DFT results

r²SCAN predicts that IrLaPN (space group P4/nmm) has a colour parameter L* of 67, a CIELAB red-green coordinate a* of 3, a CIELAB yellow-blue coordinate b* of 9 and a chroma in the CIE L*a*b* colour space of 9.